First-principles data

Compound & Symmetry & Case & Functional & Average DOS within approximately ±0.4 eV of the Fermi level [states/eV per atom] \\
\hline
Zr6HfN7 & No. 139 & - & HSE & 0.274 \\
PtZrSi & No. 186 & neutral missing silicon atom (VSi), 36-atom cell & r²SCAN+SOC & 0.298 \\
Zr6C2NSe3 & No. 12 & - & LDA & 0.400 \\
PtIr3 & No. 123 & - & HSE12 & 0.731 \\